gaseous Ti(OMe)3(SMe)⁻, doublet, anion of: (methanethiolato)trimethoxotitanium / ωB97X-D3(BJ) / highest single-ligand methoxide spin population (Hirshfeld analysis) 0.05 / Hirshfeld spin population on the methanethiolato ligand 0.05
gaseous Si(OMe)3(OiPr)⁺, doublet, cation of: isopropoxytrimethoxysilane / ωB97X-D3(BJ) / highest single-ligand methoxide spin population (Hirshfeld analysis) 0.03 / Hirshfeld spin population of the OiPr group 0.93